Computed values

Within RPBE on rescaled rev-vdW-DF2 geometries, Si-terminated hexagonal MoSi$_{2}$(10$\bar{1}$1) with subsurface interstitial H (energetically most favourable site 2.15–4.3 Å into the slab, at 1.4 H atoms per square nanometre) (remark: the same calculation in rev-vdW-DF2 missed its lab check on pure metals) is found to have a dissociative absorption energy of gaseous H$_{2}$ per H atom (negative for exothermic uptake) of 1.11 eV and an energy relative to the adsorbed state H* of 1.43 eV.
the reaction CoCp2* + H* → Co(Cp)* + CpH* on Co(0001) was studied in rev-vdW-DF2 (remark: this method puts whole depositions too far uphill), where its reaction energy for separately adsorbed reactants and products equals -0.97 eV.
La on Hf's site in HfO2 (Pca21) (charge +1, spin 1, about C1 symmetry, nucleus: O with 3 Hf at 2.13 to 2.24 Å and 1 O at 2.29 Å, with the most spin) was studied in DD-PBE0 on HSE06 geometries (remark: a lower, rearranged state exists; the defect's images may have set the spin's place; the electron may be partly the host's own), where its ¹⁷O isotropic hyperfine coupling constant equals -25.9 MHz, its anisotropic part b of the ¹⁷O hyperfine interaction (A∥ = a$_{iso}$ + 2b) equals -44.9 MHz, its nuclear quadrupole coupling constant of ¹⁷O equals -8.70 MHz and its atomic spin population (Voronoi partitioning) equals 0.565 electrons.
An O atom (bonded to 1 Si at 1.66 Å and 1 Al at 1.70 Å with an angle of 148°; 3.3 Å from the defect's centre; 1.2 Å into the amorphous Al2SiO5 from the interface at the N face (000-1) of GaN) at an N dangling bond (backed by three Ga) with O in place of the N (charge 0; 1.2 Å into the GaN from the interface at the N face (000-1) of GaN) in a stack of Al2SiO5 on GaN(0001) was studied in r2SCAN ΔSCF on HSE06 geometries (remark: atoms' shifts narrowly missed their lab check; one small model of the interface), where its core-level shift (CLS) of O 1s from its mean binding energy inside the pristine (defect-free) amorphous Al$_{2}$SiO$_{5}$ equals -0.89 eV.